Calculated properties

Compound & Symmetry & System & Functional & Remark & Result \\
\hline
4H-SiC(0001), with one OH on each top Si atom & - & ordered monolayer of the silanetriol C12H28O3Si (O-H* + R-Si(OH)3 → O-Si(OH)2R* + H2O, R = dodecyl), molecular coverage 4.88 nm⁻², 2 per periodic cell & r2SCAN+rVV10 on rev-vdW-DF2 geometries & not checked against measurements; on the hexagonally stacked one of this polytype's two terraces; the silanes aren't cross-linked & SAM formation energy per molecule vs the unfunctionalized surface and gas-phase precursor (negative if exothermic) -0.85 eV \\
gaseous RuI4 & - & name: ruthenium tetraiodide & B2GP-PLYP-D3(BJ)//ωB97X-D3(BJ) & not checked against measurements & vertical IP 7.95 eV; IE_ad 7.98 eV \\
reaction 14 Al(CH3)2Cl(g) + TiI4(g) → Al3Ti(s) + 7 Al(CH3)Cl2(g) + 4 AlI(g) + 21 CH3(g) & - & - & r2SCAN+rVV10//rev-vdW-DF2 & this method missed its lab check, putting depositions too far uphill & ZPE-uncorrected reaction energy (electronic energies only) 41.71 eV; reaction Gibbs energy at 200 °C with all gaseous species at partial pressures of 1 bar 29.16 eV; reaction Gibbs energy at 300 °C with all gaseous species at partial pressures of 1 bar 26.96 eV; reaction Gibbs energy at 400 °C with all gaseous species at partial pressures of 1 bar 24.77 eV \\
Ir(111), with a quarter layer of O in fcc hollows (2×2) & - & O atom (bonded to C, and to Ir of the surface) of intact adsorbed hexafluoroacetylacetone (enol), coverage 0.98 per nm² & r2SCAN ΔSCF on r2SCAN+rVV10 geometries & not checked against measurements; a bond of the surface opens & core-level O 1s binding-energy shift (relative to O bonded to C in gaseous Hhfac, after adding the adsorbate-free surface's work function) -1.88 eV; initial-state part of the O 1s shift (relative to O bonded to C in gaseous Hhfac, after adding the adsorbate-free surface's work function) 1.30 eV; final-state (screening) part of the O 1s shift (relative to O bonded to C in gaseous Hhfac, after adding the adsorbate-free surface's work function) -3.18 eV \\
shorted MIM capacitor with a wurtzite Al$_{0.67}$Sc$_{0.33}$N(0001) dielectric and Al(111) electrodes & - & 8 cation planes thick, ordered alloy with zigzag chains of the rarer cation, fcc Al strained to fit the film, abrupt single-domain model, with 1/3 N removed and 1/3 O added for each outermost cation at its top interface, polarized away from the top interface & PBEsol with a finer k-mesh on r2SCAN+rVV10 geometries & not checked against measurements; an electrode reconstructed in the reference capacitor; includes any change in the interface's reconstruction & energy change from the stoichiometric interface (relative to N2 and O2 at 0 K, uncorrected) -2.85 eV per N replaced \\
beta-silicon nitride & - & vacancy on the N sublattice, 2c position of the N sublattice (on the triad axis), defect charge +1, 1E20 defects/cm3, 300 K, relaxation-time approx., free-carrier scattering not included & HSE06 (partly with r2SCAN force constants) + T-matrix and Boltzmann transport & the same calculation in r2SCAN missed its lab check on dopants that give free carriers; the defect's scattering is probably a little low; this method makes the pure crystal's conductivity far too high; a lower structure may have been missed; this charge state may not be the stable one & frequency below which phonons carry 50% of the heat 3.4 THz; phonon mean free path at 50% cumulative thermal conductivity 370 nm \\
AbA–CbC bilayer heterostructure with WSe$_2$ beneath H-MoSTe (atomic planes Te, Mo, S from the top down) & - & sites labeled bottom to top, uppercase for anions and lowercase for cations, strained to the same lattice parameter & HSE06-D3(BJ) on r2SCAN+rVV10 geometries & not checked against measurements; sensitive to the layer spacing, which this method didn't relax & total energy referenced to the AbA BaB-stacked structure 8.74 meV per unit cell \\
α-aluminum oxide & R$\bar{3}$c & F at the O position, q = -1, F relaxed off-site to a vacancy–interstitial-like geometry, no electron–phonon scattering, defect density 1e20 cm⁻³ & r2SCAN + T-matrix and Boltzmann transport & this method missed its lab check on dopants that give free carriers; the defect's scattering is probably a little low & 300 K lattice thermal conductivity k$_{⊥c}$ 26.0 W/mK; lattice thermal conductivity along the c axis at 300 K 27.0 W/mK \\
methylated amorphous SiO2 (a model of SiOCH), with 2.8 Si-CH3 and 1.4 OH per nm² & - & reaction O-H* + Si(nBu)(OH)3 → O-Si(nBu)(OH)2* + H2O (Si(nBu)(OH)3 = butyltrihydroxysilane), 1.45 nm² cell, gas at 10 Pa & transition-state theory on optB88-vdW//r2SCAN+rVV10 & r2SCAN+rVV10 missed its lab check on sticking probabilities; one patch of a glass that a learned potential made; the slab may have a lower form; with estimated vibrations & common logarithm of the net per-site reaction rate in s⁻¹ at 150 °C, competition from other reactions ignored -4.8; common logarithm of the net per-site reaction rate in s⁻¹ at 250 °C, competition from other reactions ignored -4.4; common logarithm of the net per-site reaction rate in s⁻¹ at 350 °C, competition from other reactions ignored -4.2; common logarithm of the net per-site reaction rate in s⁻¹ at 450 °C, competition from other reactions ignored -4.1 \\
the aqueous equilibrium H2SO3 ⇌ HSO3⁻ + H⁺ & - & ligand, in any protonation state: sulfite & r2SCAN-D4/SMD//B3LYP-D4 with no outer waters and a literature proton hydration energy & the same calculation in ωB97M-V/SMD missed its lab check; the method's mean absolute error on like measurements is 3.4 log units & pKa value at 25 °C -2.0 \\
gaseous RuCl2(CO)2 & - & name: dicarbonyldichlororuthenium & ωB97M-V//ωB97X-D3(BJ) & not checked against measurements; a ground state's spin is unsure & IE_ad 9.38 eV \\
MoO$_2$Cl⁺ + Cl + 2e⁻ channel in electron ionization of gaseous MoO$_2$Cl$_2$ & - & - & r2SCAN-D4//ωB97X-D3(BJ) & not checked against measurements & thermochemical threshold at 0 K 13.61 eV \\